According to r²SCAN, P substituting for Al at the RuAl(110)/Ti-terminated TiN(111) coincidence interface (1 solute per 1.64 nm², 13:21 surface unit cell match, twist angle 11.3°, TiN strain 1.7% and -1.2%) (remark: this method missed its lab check; an idealized interface, with no sites tried inside the TiN; the conductor would break within itself first) has a change in Griffith work of interfacial separation per solute atom (Rice-Wang, negative if embrittling), solute on the TiN fracture surface of 1.79 eV and a change in interfacial work of separation ΔW_sep per area, solute on the TiN side after fracture of 0.18 J m-2.
According to GGA-PBEsol, an hcp Ru bicrystal interface, asymmetric 41° grain boundary, plane pair (1 0 1̄ 2̄)/(1̄ 6 5̄ 1̄6) (remark: not checked against measurements) has a GB energy of 2.34 J m-2.
At the r²SCAN level, O vacancy with added N near the amorphous HfO₂/amorphous InGa₃Zn₂O₈ interface (z = 0.7 Å into amorphous InGa₃Zn₂O₈, with z = 0 at interface 1) (remark: one site in one model; the glass itself may hold the carrier; includes a wider rearrangement of the stack; the same calculation in HSE06 missed its lab check) shows an ε(+4/+3) − E_VBM, a-InGa₃Zn₂O₈ of 1.14 eV and an ε(+3/+2) − E_VBM, a-InGa₃Zn₂O₈ of 1.37 eV.
According to ωB97M-V//r2SCAN+rVV10, α-quartz SiO₂(0001) (9.7 geminal silanols per nm²) with adsorbed H₂O₂ (undissociated, 0.70 molecules/nm²) (remark: the same calculation in r2SCAN+rVV10 missed its lab check) has an E_slab+ads − E_slab − E_ads,free of -0.52 eV.
At the r2SCAN+rVV10 level, Zn-Ti co-doped wurtzite GaN with 25% Zn and 25% Ti on the cation sites (unstressed, disorder represented by a single Ga₂₄Zn₁₂Ti₁₂N₄₈ quasirandom cell) shows a Q_Bader(Ga), mean of 1.66 e, a Q_Bader(Zn), mean of 1.13 e, a Q_Bader(Ti), mean of 2.03 e and a Q_Bader(N), mean of -1.62 e.
At the HSE06 ΔSCF on r2SCAN geometries level, a pair made of a nitrogen-on-oxygen substitution and an arsenic-on-germanium substitution in argutite (GeO₂) (charge 0, atom: N with 1 As at 1.78 Å and 2 Ge at 1.85 to 1.86 Å, part of the defect) (remark: such values missed their lab check) shows a N 1s binding energy minus that of nitrogen substituting for oxygen in charge state -1 of 1.01 eV.
At the optB88-vdW//rev-vdW-DF2 level, the reaction 2 RuCl4(g) + 17 SiH2Cl2(g) → Ru2Si3(s) + 14 SiHCl3(g) + 10 H2(g) (remark: this method missed its lab check, putting depositions too far uphill) shows a reaction energy without zero-point or thermal corrections of -13.36 eV, a ΔG at 200 °C with each gas at 1 bar of -15.12 eV, a ΔG at 300 °C with each gas at 1 bar of -15.41 eV and a ΔG at 400 °C with each gas at 1 bar of -15.73 eV.
At the B2GP-PLYP-D3(BJ)//ωB97X-D3(BJ) level, the gas-phase dissociative ionization e⁻ + GeCl2(NMe2)2 → GeCl(NMe2)2⁺ + Cl + 2 e⁻ (remark: not checked against measurements) shows a thermochemical threshold E_th(0 K) of 10.41 eV.
At the rev-vdW-DF2 level, the elementary step SiHCH₂CHCH₂* → CH₂CHCH₂* + SiH* on CoSi(100) with mixed Co/Si termination (remark: this method missed its lab check) shows an energy barrier for the surface reaction from the adsorbed initial state of 1.02 eV.
At the r2SCAN with a full core hole level, an O atom (neighbours Zn at 1.95 Å (which has 4 O), In at 2.11 Å (5 O), In at 2.16 Å (6 O), In at 2.24 Å (6 O)) in amorphous In-Ga-Zn-O (In:Ga:Zn = 2:2:1) (non-defective cell, melt-quench realization 3, spectrum broadened by 1 eV, photon energies calibrated using the experimental ZnO peak) (remark: not checked against measurements; a learned potential made the glass) shows a maximum cross-section σ_max of the 1st of 5 O K-edge absorption peaks of 1.04 Mb, an O K-edge XAS peak cross-section (peak 2 of 5) of 0.85 Mb, an absolute height of the 3rd of 5 oxygen K-edge absorption peaks of 0.77 Mb, a cross section at the 4th of 5 maxima in the O K-edge XANES of 0.43 Mb and a cross section at the 5th of 5 maxima in the O K-edge XANES of 0.39 Mb.
According to ωB97M-V//ωB97X-D3(BJ), the gas-phase dissociation Ni(CO)(PF3)⁺ → Ni(CO) + PF3⁺ (remark: not checked against measurements; the double hybrid and the other functionals disagree) has a ΔE_diss(0 K) of 5.74 eV.
At the PBE0-D3(BJ)//ωB97X-D3(BJ) level, the gas-phase ion-pair formation e⁻ + Co(MeCp)2 → Co(MeCp)⁺ + MeCp⁻ + e⁻ (remark: not checked against measurements) shows a thermochemical threshold E_th(0 K) of 8.48 eV.
According to r2SCAN+rVV10//rev-vdW-DF2, SiHI adsorbed on Si-terminated tetragonal MoSi2(112) (remark: the same calculation in rev-vdW-DF2 missed its lab check) has a formation energy referenced to gas-phase SiH₄, HI and H₂ of -1.66 eV.
At the rev-vdW-DF2//r2SCAN+rVV10 level, MeNH2 adsorbed on Si(100)-(2×1), with one Cl on each dimer atom (undissociated, 0.85 molecules/nm²) (remark: not checked against measurements) shows an E_slab+ads − E_slab − E_ads,free of -0.38 eV.
At the ωB97M-V//ωB97X-D3(BJ) level, gaseous B(O)H (name: hydridooxoboron) (remark: not checked against measurements) shows an IP_vert of 13.49 eV and an adiabatic ionization energy of 13.10 eV.
According to r2SCAN + T-matrix and Boltzmann transport, an antimony-on-zinc substitution in ZnO (charge state +3, free-carrier scattering neglected, defect concentration 1 × 10²⁰ cm⁻³) (remark: this method missed its lab check on dopants that give free carriers; the change in the bonds probably reaches beyond the atoms calculated) has a mean rate of pure mass-difference scattering of phonons by defects at 1.5 THz of 1.1 ns⁻¹, a mean rate of pure mass-difference scattering of phonons by defects at 2 THz of 5.8 ns⁻¹, a mean rate of pure mass-difference scattering of phonons by defects at 3 THz of 23 ns⁻¹ and a mean rate of pure mass-difference scattering of phonons by defects at 4 THz of 17 ns⁻¹.
At the transition-state theory on HSE06-D3(BJ)//r2SCAN+rVV10 level, the reaction N-H* + Hf(OiPr)4 → N-Hf(OiPr)3* + iPrOH (Hf(OiPr)4 = tetraisopropoxohafnium) on AlN(0001) with 75% of the surface Al atoms bearing NH₂ and 25% bearing NH₃ (A = 1.00 nm², P = 10 Pa) (remark: r2SCAN+rVV10 missed its lab check on sticking probabilities; a lower path may exist; crowded by its periodic images; the polar slab has an unscreened field) shows a log10 of the net turnover frequency in s⁻¹ at 150 °C, neglecting competing reactions of -0.5, a log10 of the net turnover frequency in s⁻¹ at 250 °C, neglecting competing reactions of -1.4, a log10 of the net turnover frequency in s⁻¹ at 350 °C, neglecting competing reactions of -2.1 and a log10 of the net turnover frequency in s⁻¹ at 450 °C, neglecting competing reactions of -2.6.
At the B2GP-PLYP-D3(BJ)//ωB97X-D3(BJ) level, the gas-phase dissociative electron attachment e⁻ + HfCp2(OH)2 → HfCp2(OH)⁻ + OH (remark: not checked against measurements) shows a thermochemical threshold E_th(0 K) of 4.79 eV.
At the r²SCAN level, Au₂Nb₃ [I4/mmm] (cell and coordinates from the r²SCAN meta-GGA) shows a ⟨v_F⟩ of 4.54 ×10⁵ m/s.
At the r²SCAN level, substitutional Ru on the Hf site in amorphous Hf₄₁Si₁₁N₄₈ (unweighted average over sites) (remark: not checked against measurements; a learned potential made the glass; some hops differ from the host atom's; some hops don't start from their lowest state; sites were chosen for an easy hop of the host's atom) shows an E_bind to an adjacent Hf vacancy (> 0 for attraction) of -0.56 eV.
At the HSE06 on r2SCAN geometries level, an In atom (bonded to 5 O; to 6 O without the defect; 2.29 Å from the defect) at an O vacancy (charge 0; the missing O was bonded to 3 In; nearest metals In at 1.8 Å, In at 2.3 Å, In at 2.3 Å, Ga at 3.6 Å and Zn at 3.6 Å) in low-density a-InGaZnO₄ (ρ = 5.53 g/cm³) (remark: such values missed their lab check, which had only other elements; a learned potential made the glass) shows a ¹¹⁵In quadrupolar coupling constant C_Q of 175 MHz.
At the r2SCAN+rVV10 level, Sr-Ge co-doped wurtzite AlN with 12.5% Sr and 12.5% Ge on the cation sites (unstressed, disorder represented by a single Al₃₆Sr₆Ge₆N₄₈ quasirandom cell) shows an effective coordination number (ECN) of Al of 3.8, a mean bond distance of Al to its bonded neighbours of 1.902 angstrom, an effective coordination number (ECN) of Ge of 3.9, a mean bond distance of Ge to its bonded neighbours of 1.890 angstrom, an effective coordination number (ECN) of Sr of 4.2 and a mean bond distance of Sr to its bonded neighbours of 2.373 angstrom.
At the r²SCAN level, a pair made of the oxygen interstitial and a silicon-on-carbon antisite defect in 4H-SiC [P6₃mc] (4H polytype, charge +2, C1 symmetry, atom: the defect's O, with 3 Si as neighbours) shows a largest eigenvalue of the on-site force-constant matrix (all other atoms held fixed) of 32.8 eV/Å², a second-largest eigenvalue of the single-atom Hessian (all other atoms frozen) of 21.7 eV/Å² and a self-force constant along the softest principal axis with the rest of the lattice frozen of 6.28 eV/Å².
At the ωB97M-V//r2SCAN+rVV10 level, the reaction Al* + NMe3(g) → Al(NMe3)* at the added Al atom (originally bonded to 5 F) on α-AlF₃(011̄2) carrying one AlF₃ adspecies (lateral cell area of 1.92 nm²) (remark: not checked against measurements; a state may be metastable) shows a ΔE_uptake of the ligand of -1.27 eV.
According to rev-vdW-DF2//r2SCAN+rVV10, the reaction O-H* + HfCl4 → O-HfCl3* + HCl at a full inhibitor layer of acetylacetone (enol) (bound by Hacac + OH* → C5H7O2* + H2O; 2.5 per nm²) on OH-terminated disordered RuO₂ layer on Ru(0001) at 3.8 OH/nm², modelling native ruthenium oxide (lateral cell area: 1.57 nm²) (remark: not checked against measurements; from a constrained structure, not a true saddle; its electronic state is in doubt; one patch of a glass that a learned potential made; the true top may be higher) has an E_TS − E(separated reactants) of -0.80 eV, an activation energy E_a referenced to the adsorbed state of 0.63 eV and an E_TS(inhibited) − E_TS(uninhibited), each at its best site of -0.14 eV.
According to r2SCAN+rVV10, the (0001) surface of α-Al₂O₃ with 5.1 HCl per nm² adsorbed on the clean surface (lateral cell area of 1.37 nm²) (remark: from a provisional projection) has a mean ICOHP per Cl–Al bond, added Cl with 1 Al neighbours of -7.96 eV and a mean ICOBI per Cl–Al bond, added Cl with 1 Al neighbours of 0.94.
According to ωB97X-D3(BJ), gaseous NBr2 (name: nitrogen dibromide) has a N–Br interatomic distance (central atom to ligand) of 1.836 angstrom and a ∠Br–N–Br of 111 degrees.
According to HSE06 on r2SCAN geometries, a Ga atom (bonded to 5 O; 3.73 Å from the defect) at interstitial H (charge -1; as a hydroxyl; nearest metals Ga at 2.4 Å, In at 2.5 Å, In at 2.8 Å, Ga at 2.9 Å and Ga at 3.0 Å) in a-InGaO (In:Ga = 1:2) (remark: such values missed their lab check; a learned potential made the glass; it may ionize in a larger cell; metals trap two of the electrons, and in HSE06 such forms are almost never as stable as charge +1) has a ⁷¹Ga quadrupole coupling C_Q (eQV_zz/h) of 8.7 MHz.
According to r²SCAN, an O atom (neighbours In at 2.08 Å (which has 5 O), In at 2.10 Å (6 O), In at 2.24 Å (6 O); 2.49 Å from the defect) at an O vacancy (charge 0; the missing O was bonded to 4 In; nearest metals In at 1.9 Å, In at 2.1 Å, In at 2.2 Å, In at 2.6 Å and In at 3.6 Å) in a-InGaO (In:Ga = 2:1) (remark: such values missed their lab check; a learned potential made the glass; it may ionize in a larger cell) has a C_Q (e²qQ/h) of ¹⁷O of 5.33 MHz and a quadrupolar asymmetry parameter η_Q of 0.31.
At the r2SCAN+rVV10 level, the reaction Cl(g) → Cl(surface) on TiN(111), with a full layer of O in the places of the next N, after adsorbing 12.9 Cl per nm² (lateral cell area of 0.93 nm²) (remark: not checked against measurements; a rebuilt layer, which a real surface needn't reach) shows a coverage-averaged reaction energy, 0 → this coverage of -2.70 eV.
At the B3LYP-D4/C-PCM with no outer waters level, [Zn(CH₄N₂S)(H₂O)₅]²⁺(aq) (octahedral, singlet, ligand bound by 1 S; ligand, in any protonation state: thiourea) shows a highest harmonic vibrational frequency of 3830 cm^-1.
At the transition-state theory on rev-vdW-DF2//r2SCAN+rVV10 level, H2O adsorbed on a full inhibitor layer of butanethiol (bound by BuSH → C4H9* + S* + ½ H2; 2.7 per nm²) on bare W(110) (1.48 nm² cell, gas at 10 Pa) (remark: r2SCAN+rVV10 missed its lab check on layers' densities and losses; includes a rearrangement of the surface) shows a log10 of the equilibrium fractional coverage by the intact molecule at 250 °C, ignoring reactions of -8.2.